Simulation summary

Formula, Symmetry, Case, Theory, Remark, Result
bare Cu(111) slab, -, "reaction [C2H5O]* + MoCl5 → Cl* + [C2H5O]MoCl4* at a full inhibitor layer of ethanol (bound by EtOH → C2H5O* + ½ H2; 4.7 per nm²), 1.48 nm² periodic slab model", optB88-vdW//r²SCAN+rVV10, not checked against measurements, adsorbed-product state energy with respect to the isolated reactants -2.79 eV; overall energy change of reaction from isolated reactants to isolated products -1.16 eV
"amorphous mixed oxide of indium, gallium and zinc in the atomic proportions 2:1:2", -, "Zn atom (bonded to 5 O; to 4 O without the defect; 3.61 Å from the defect) at an O vacancy holding one H (charge -1; as H on metal; the missing O was bonded to 3 In and 1 Ga; nearest metals Ga at 1.6 Å, In at 2.2 Å, In at 2.4 Å, In at 2.5 Å and Ga at 3.4 Å)", r2SCAN, "not checked against measurements; a learned potential made the glass; the structure isn't a minimum in HSE06; it may ionize in a larger cell; metals trap two of the electrons, and in HSE06 such forms are almost never as stable as charge +1; without the cell's charged background, about 0.2 eV higher per unit of positive charge; with the core hole its sign may differ", "initial-state Zn 1s binding energy relative to the average for zinc in the defect-free film 0.40 eV; Zn 1s BE shift (initial state only, same atom, defective minus pristine) 0.06 eV"
the gas-phase dissociative electron attachment e⁻ + Mo(C6H6) → Mo⁻ + C6H6, -, -, B2GP-PLYP-D3(BJ)//ωB97X-D3(BJ), not checked against measurements, thermodynamic threshold (T = 0 K) 0.99 eV
"amorphous mixed oxide of indium, gallium and zinc in the atomic proportions 4:1:1", -, "In atom (bonded to 5 O; 3.35 Å from the defect) at interstitial H (charge -1; as a hydroxyl; nearest metals In at 2.3 Å, Zn at 2.4 Å, In at 2.6 Å, In at 2.7 Å and In at 3.4 Å)", HSE06 on r²SCAN geometries, "such values missed their lab check, which had only other elements; a learned potential made the glass; it may ionize in a larger cell; metals trap two of the electrons, and in HSE06 such forms are almost never as stable as charge +1; includes a lasting rearrangement of the glass", C_Q (e²qQ/h) of ¹¹⁵In 456 MHz
alpha-Al₂O₃, -, "vacancy–magnesium defect pair (V_{O}–Mg_{Al}), charge 0, spin 1/2, about C1 symmetry, nucleus: Al with 5 O at 1.79 to 1.98 Å, 3.72 Å from the atom with the most spin", DD-PBE0 on HSE06 geometries, -, ²⁷Al quadrupolar coupling constant 5.83 MHz; Voronoi spin population of the atom 0.104 electrons
chlorination of Al(CH₃)₂* to Al(CH₃)₂Cl* by adsorbed scandocene chloride leaving Cp2Sc* on the Al/Sc-terminated (111) face of Al₃Sc, -, -, rev-vdW-DF2, "the saddle is only one stage's, and another may be higher; DFT didn't follow the whole path", "Sc-Cl bond length in the transition state (breaking bond) 3.96 angstrom; Cl···Al distance in the TS geometry (bond making) 2.26 angstrom; ν‡ (magnitude of the imaginary frequency, fixed slab) 22 cm-1; transition-state net Bader charge of the adsorbate -0.17 e; ZPE correction to Ea,fwd -0.02 eV"
"amorphous mixed oxide of indium, gallium and zinc in the atomic proportions 2:1:3", -, "In atom (neighbours O at 2.08, 2.12, 2.19, 2.29 and 2.40 Å; nearest metal Zn at 3.35 Å; 4.86 Å from the defect) at an O vacancy (charge +1; the missing O was bonded to 1 Ga and 3 Zn; nearest metals Ga at 1.8 Å, Zn at 1.9 Å, Zn at 2.4 Å, Zn at 2.4 Å and Zn at 3.3 Å)", LAK on r²SCAN geometries, not checked against measurements; a learned potential made the glass; it may ionize in a larger cell; the isotropic part lacks core polarization; this form is never the stable one in HSE06, A_iso(¹¹⁵In) 74.0 MHz; principal value of A(¹¹⁵In) with the smallest magnitude 71.0 MHz; A_mid(¹¹⁵In) (hyperfine principal value of intermediate magnitude) 72.0 MHz; principal hyperfine parameter Aii of ¹¹⁵In (largest in magnitude) 79.0 MHz
the reaction CH3OH* + O* → CH3O* + OH* on Ru(0001), -, -, rev-vdW-DF2, not checked against measurements, "reaction energy E_rxn, non-interacting separate adsorbates 0.04 eV"
α-cristobalite SiO2(101) with 4.9 single silanols per nm², -, "N atom (in C9H17HfN2; bonded to 2 C and Hf; accepting an H bond from O; one of 2 alike) of the adsorbed product of the step O-H* + HfCp(NMe2)3 → O-Hf(C5H5)(NMe2)2* + HNMe2, coverage 0.61 per nm²", r²SCAN+rVV10, the product may have lower forms, r(N-C) 1.46 angstrom; r(N-Hf) 2.10 angstrom; acceptor···H separation in the H bond accepted from O–H 1.66 angstrom; height h above the top non-H atom of the adsorbate-free slab 2.0 angstrom
RhF(NH₂)⁻(g) → Rh(NH₂)(g) + F⁻(g), -, -, ωB97M-V//ωB97X-D3(BJ), not checked against measurements, D(0 K) 2.82 eV
SiBr₂ on Mo(110), -, -, rev-vdW-DF2, "this method missed its lab check; some starts fell apart, so it may be short-lived", "Ead (negative = bound) -3.29 eV; ΔEf (vs. HBr(g), SiH₄(g), H₂(g)) -3.51 eV"
Ge–Si bond cleavage in Ge(SiH₃)(OH)₂-SiH₃ (a cluster model of SiGe) by H₃PO₄ in aqueous solution, -, "direct mechanism with no adduct intermediate, 3 additional explicit waters, etchant concentration 1 mol/L", ωB97M-V/SMD//B3LYP-D4, this method missed its lab check; the change with temperature is unreliable; ωB97M-V's barriers for Ge and SiGe are far above those from measured etch rates, "overall free-energy barrier ΔG‡ (80 °C, largest climb from the reactants or any earlier minimum) 171.7 kJ/mol; log10 of the Eyring rate constant per bond (s⁻¹) at 80 °C and 1 M etchant -12.5; overall free-energy barrier ΔG‡ (160 °C, largest climb from the reactants or any earlier minimum) 190.5 kJ/mol; log10 of the Eyring rate constant per bond (s⁻¹) at 160 °C and 1 M etchant -10.0"
thermal atomic layer deposition of NiSi on the Ni/Si-terminated NiSi(111) surface with sequential pulses of cyclopentadienylnickel nitrosyl and Si₂H₆, -, "doses: 10 Pa for 2 s then 100 Pa for 10 s, with 5 s purges", a mean-field microkinetic model on rev-vdW-DF2 (worse than guessing on published processes), "this model missed its lab check; the model has no sink for the precursor's carbon, so any that stays limits growth; saturation is unsure, as dense layers rebuild the surface; no growth of NiSi, with solid SiO2 favoured; that may be false, as this functional puts deposition too far uphill; not yet steady", net Ni deposition per ALD cycle at 300 °C 0.0087 atoms/nm²; net Si deposition per ALD cycle at 300 °C 0.017 atoms/nm²
cubic Al₃Lu, Pm3̄m, paired Al and Lu vacancies, r2SCAN, not checked against measurements; a lower path may exist, migration activation volume 4.6 Å3; harmonic transition state theory (hTST) attempt frequency 25 THz; magnitude of the imaginary frequency at the saddle point 1.7 THz
Cl⁻ production by DEA to gas-phase NbCl₅(OH₂) with NbCl₄(OH₂) as the neutral fragment, -, -, r²SCAN-D4//ωB97X-D3(BJ), not checked against measurements, thermodynamic threshold (T = 0 K) -0.44 eV
Ti at the Σ5 (210)[001] symmetric tilt grain boundary in fcc Rh, -, "substituting for Rh 2.8 Å from the boundary plane, one solute atom per 0.81 nm²", r2SCAN, this method missed its lab check, segregation energy ΔE_seg from a bulk Rh substitutional site (negative if bound) -0.07 eV
the gas-phase reaction V(NHMe)4 → V(NHMe)3 + NHMe, -, -, a collision-limit estimate on ωB97M-V//PBE0-D3(BJ), "not checked against measurements; unsure, as CCSD(T) disagrees", "maximum possible log10 k∞ at 200 °C, k∞ in s⁻¹ -12.3; maximum possible log10 k∞ at 300 °C, k∞ in s⁻¹ -6.6; maximum possible log10 k∞ at 400 °C, k∞ in s⁻¹ -2.7"
wurtzite Al0.67Sc0.33N with Y on 8.33% of the cation sites, -, "(0001) film at -2% biaxial strain, one quasi-random Al28Sc16Y4N48 cell", r²SCAN+rVV10, -, mean atomic charge of Al from Bader analysis 2.49 e; mean atomic charge of Sc from Bader analysis 1.87 e; mean atomic charge of Y from Bader analysis 1.95 e; mean atomic charge of N from Bader analysis -2.24 e
"Ru-substituted θ-CuAl₂(001) (Al-terminated, one Al → Ru, site depth 4.7 Å)", -, -, rev-vdW-DF2, this method missed its lab check on pure metals, Ru-for-Al substitution energy vs. solid ruthenium and aluminum -0.09 eV
h-BN, -, rhenium substituting for boron, r²SCAN+rVV10 with HSE06 band edges, "spin-orbit coupling matters here, and is left out; less sure for a partly filled d or f shell; an unsure finite-size correction; the host's gap may be too narrow", (2+/+) thermodynamic transition level above the valence band edge 1.18 eV; (2+/+) thermodynamic transition level below the conduction band edge 4.34 eV
non-crystalline InGaZnO₄ formed by cooling at 3 kelvin per picosecond, -, "O atom (neighbours Ga at 1.84 Å (which has 4 O), Ga at 1.91 Å (5 O), Zn at 2.09 Å (4 O), In at 2.65 Å (6 O); 2.54 Å from the defect) at interstitial H (charge -1; as H on metal; nearest metals Zn at 1.8 Å, Zn at 2.0 Å, Ga at 2.0 Å, Ga at 2.8 Å and Zn at 3.1 Å)", r²SCAN ΔSCF, "not checked against measurements; a learned potential made the glass; usually not the lowest form at this charge; without the cell's charged background, about 0.2 eV higher per unit of positive charge", O 1s XPS binding energy shift vs. the mean over O atoms in the defect-free film -0.51 eV
adsorbate-free monoclinic HfO₂(001) surface, -, "ordered monolayer of the carboxylic acid C12H24O2 (R-COOH → RCOO* + H*, R = undecyl, H* on a surface anion), 2.53 molecules per square nanometre, with 2 in the computational cell", rev-vdW-DF2, this kind of calculation missed its lab check; includes a rearrangement of the surface, "film thickness from the topmost atom of the uncoated substrate to the topmost atom of the monolayer, ignoring hydrogen 8.1 angstrom"
wurtzite Al0.67Sc0.33N with Ga on 8.33% of the cation sites, -, "(0001) film at 0% biaxial strain, one quasi-random Al28Sc16Ga4N48 cell, uniform polarization reversal through the layered hexagonal structure", HSE06 on r²SCAN+rVV10 geometries, not checked against measurements, ferroelectric switching energy barrier 245.2 meV per formula unit
HF + GeH(OH)₂(GeH₃) → GeH₄ + GeHF(OH)₂ (in water), -, "1 M undissociated species in pure water, implicit solvent only", PBE0-D3(BJ)/SMD//B3LYP-D4, checked against only a few measurements; the continuum hydrates HF too weakly, free energy of reaction ΔGr (T = 25 °C) -37.2 kJ/mol
"lanthanum and niobium co-doped HfO₂, monoclinic P21/c polymorph, 6.25% and 6.25% of cation sites respectively", -, "εxx = εyy = -2% referred to the polar phase's (001) plane, this phase's own lowest-energy orientation, one SQS realization, Hf₂₈La₂Nb₂O₆₄", LDA, not checked against measurements, "mean static relative permittivity at constant strain 18.4; out-of-plane static permittivity at fixed strain, long axis along the film normal and twofold axis in plane 15.4; direction-averaged optical permittivity 5.16; lowest principal static κ at fixed strain 15.2; second-largest principal static permittivity at constant strain 19.2; greatest principal value of the static relative permittivity tensor at zero strain change 20.7"
cubic Al, Fm3̄m, "freestanding (110) thin film (t = 1.83 nm), [11̄0] transport, 13 ML slab, 300 K", PBEsol on rescaled r²SCAN geometries, not checked against measurements, ballistic conductance per unit width for a Fermi level shift of -0.2 eV 29.9 G₀/nm; ballistic conductance per unit width for a Fermi level shift of -0.1 eV 30.4 G₀/nm; ballistic conductance per unit width for a Fermi level shift of +0.1 eV 34.2 G₀/nm; ballistic conductance per unit width for a Fermi level shift of +0.2 eV 34.0 G₀/nm
gas-phase fragmentation of precursor ion Mo(C₄H₆)(CO)₂⁺ to product ion Mo(C₄H₆)(CO)⁺ and neutral CO, -, ligand: butadiene, ωB97M-V//ωB97X-D3(BJ), not checked against measurements; far from the other functionals; a ground state's spin is unsure, D(0 K) 1.35 eV
"O-covered TiN(111) (1 ML O in the sites the next N layer would occupy), 1/3 of the O carrying H", -, "reaction Mo(CO)6 → Mo(CO)5* + CO, A = 0.93 nm², P = 10 Pa", transition-state theory on rev-vdW-DF2//r²SCAN+rVV10, not checked against measurements, kB T² d ln k_des/dT for the gaseous product at 250 °C 0.21 eV; log10 k in s⁻¹ for the product desorption step at 250 °C 12.5
a 4-atom Sn cluster on bare MgO(100), -, "lowest form found, unreacted with the surface", PBEsol, the same calculation in r2SCAN+rVV10 missed its lab check; the program warned about an electronic state; the flat form isn't level, "average binding energy per atom of the supported cluster, free-atom reference (positive = bound) 2.89 eV"
the gas-phase dissociative ionization e⁻ + Sn(nBu)Cl2 → Sn(nBu)Cl + Cl⁺ + 2 e⁻, -, -, B2GP-PLYP-D3(BJ)//ωB97X-D3(BJ), not checked against measurements, thermodynamic threshold (T = 0 K) 15.37 eV
amorphous ternary oxide containing indium and zinc in a mole ratio of 1 to 5, -, "O atom (bonded to 2 In and 2 Zn; 3.26 Å from the defect) at interstitial H (charge -1; as a hydroxyl; nearest metals Zn at 2.3 Å, Zn at 2.4 Å, Zn at 2.4 Å, Zn at 2.5 Å and In at 2.8 Å)", r2SCAN, "such values missed their lab check; a learned potential made the glass; it may ionize in a larger cell; metals trap two of the electrons, and in HSE06 such forms are almost never as stable as charge +1", ¹⁷O QCC (C_Q) 3.12 MHz; asymmetry ηQ of the quadrupole coupling tensor 0.81
gas-phase abstraction from SiH₂Cl₂ by CH₃ to form SiHCl₂ and CH₄, -, -, ωB97M-V//ωB97X-D3(BJ), this method missed its lab check on activation energies, enthalpic barrier at 298 K from infinitely separated reactants along the doublet reaction path 26.6 kJ/mol